Simulation summary

We ran DFT (r2SCAN) on a neutral vacant N site in TiYNO$_2$ (space group I2$_1$2$_1$2$_1$, No. 24) (40-atom cell) and found that its max. displacement of host atoms is 0.130 Å.
We ran DFT (PBEsol) on a neutral interstitial H atom in Co$_3$Cr (space group P6$_3$/mmc, No. 194) (24-atom cell) (remark: doubtful) and found that its max. displacement of host atoms is 0.080 Å.